Calculated properties

A Ga atom (bonded to 4 O; 3.77 Å from the defect) at an O vacancy holding one H (charge -1; as H on metal; the missing O was bonded to 3 Ga; nearest metals Ga at 1.8 Å, Ga at 1.8 Å, Ga at 2.0 Å, Ga at 3.3 Å and Ga at 3.6 Å) in a-InGaO (In:Ga = 1:5) was studied in r2SCAN meta-GGA (remark: such values missed their lab check; a learned potential made the glass; metals trap two of the electrons, and in HSE06 such forms are almost never as stable as charge +1), where its ⁷¹Ga QCC (C_Q) equals 21.9 MHz and its quadrupolar asymmetry equals 0.46.